Calculated properties

At the r²SCAN level, rhombohedral Mg₁₆CrAl₁₂ [R3m, #160] shows a shortest Al–Al distance of 2.65 Å, a nearest-neighbour bond length d(Mg–Cr) of 2.86 Å, a nearest-neighbour bond length d(Mg–Al) of 2.87 Å and a shortest Mg–Mg distance of 3.00 Å.
According to r²SCAN, orthorhombic La₄N₃F [Cmmm, #65] has a rigidity modulus of 60.7 GPa, a Young's modulus (Y) of 155 GPa, a Poisson ratio (ν) of 0.28, a calculated density of 7.00 g/cm3, an incompressibility K of 117 GPa and a universal elastic anisotropy (A_U) of 0.22.
According to r²SCAN, La2Ru3RhGe4 [P-4m2] has an ε_2 at 3 eV excluding the intraband (Drude) term of 11 and an ε_2 at 5 eV excluding the intraband (Drude) term of 10.
At the r²SCAN level, tetragonal Y₂Pd₃PtGe₄ [P-4m2, #115] shows a reflectivity at 450 nm of 41 %, a reflectivity at 550 nm of 47 %, a reflectivity at 633 nm of 63 % and a reflectivity at 650 nm of 62 %.
At the r²SCAN level, the 193Ir Mössbauer resonance in tetragonal HfRhIrSn [I-4m2, #119] shows an Ir Mössbauer isomer shift with respect to iridium metal of -0.23 mm/s.
According to r²SCAN, orthorhombic Rh₃Pt₅ [Cmmm, #65] has a net spin moment of 0.45 μB/atom.
According to r²SCAN, monoclinic La₃Co₂Ge₄ [C2/m, #12] has a La 5d orbital occupancy per atom of 2.1, an occupied La 5d band center relative to the Fermi level of -2.28 eV, a La 4f orbital occupancy per atom of 0.2, an occupied La 4f band center relative to the Fermi level of -1.53 eV, a Co 3d orbital occupancy per atom of 7.8 and an occupied Co 3d band center relative to the Fermi level of -2.04 eV.
At the r²SCAN level, monoclinic K₂Cu₂ThS₄ [C2/m, #12] shows an EFG V_zz (K) of -0.78 ×10²¹ V/m², a potassium electric field gradient (EFG) asymmetry parameter of 0.43, a K NQCC (absolute value) of 1.14 MHz, a highest ν_NQR(K) of 0.587 MHz, an EFG V_zz (Cu) of 1.13 ×10²¹ V/m² and a copper electric field gradient (EFG) asymmetry parameter of 0.77.
At the r²SCAN level, SrAg2SiS4 [I222] shows a rigidity modulus of 19.6 GPa, a Young's modulus (Y) of 52.1 GPa, a Poisson ratio (ν) of 0.33, a calculated density of 4.34 g/cm3, an incompressibility K of 48.6 GPa and a universal elastic anisotropy (A_U) of 0.43. Measurements on SrAg2SiS4 (tetragonal, I-42m) find a density of 4.379 g/cm³ (X-ray density).
According to r2SCAN+rVV10, NaGa(NH2)4 [P21/c] has a rigidity modulus of 5.4 GPa, a Young's modulus (Y) of 14.3 GPa, a Poisson ratio (ν) of 0.31, a calculated density of 1.95 g/cm3, an incompressibility K of 11.9 GPa and a universal elastic anisotropy (A_U) of 2.7.
At the r2SCAN+U level, triclinic PuVO₃ [P-1, #2] shows a conduction-band effective mass of 12.00 mₑ.
At the r2SCAN+rVV10 level, monoclinic Cd₂Br₃F [C2/m, #12] shows a formation enthalpy of -1.37 eV per atom.
According to r²SCAN, vimsite (CaB₂O₂(OH)₄) has an elastic modulus c46 of -7.3 GPa.
According to r²SCAN, orthorhombic Sc₃Hf [Imm2, #44] has a density of states at the Fermi level with spin-orbit coupling of 0.97 per eV per atom and a cohesive energy per atom with spin-orbit coupling (SOC) of 4.48 eV per atom.
According to r2SCAN+rVV10, AgGe2SbTe4 [Fmm2] has a mean Ag Bader volume of 21.3 Å³, a mean Ge Bader volume of 21.2 Å³, a mean Sb Bader volume of 25.5 Å³ and a mean Te Bader volume of 33.1 Å³.
At the r²SCAN level, K3Mg2CdH9 [P-3m1] shows a basal-plane hole effective mass of 0.60 mₑ and a hole mass parallel to the c-axis of 0.62 mₑ.